Simulation summary

According to r2SCAN+rVV10, an S atom (in C2H6OSSb; bonded to H and Sb) of the adsorbed product of the step O-Sb(OEt)2* + H2S → O-Sb(OEt)(SH)* + EtOH (earlier: Sb(OEt)3 binds at O-H and loses OEt as EtOH) on α-cristobalite SiO2(101) with 4.9 Q³ silanols/nm² (adsorbed at a surface density of 0.61 × 10¹⁴ per cm²) (remark: the product may have lower forms) has a bond length S-H of 1.35 Å, a bond length S-Sb of 2.43 Å and a height above the adsorbate-free surface's top heavy atom of 2.6 Å.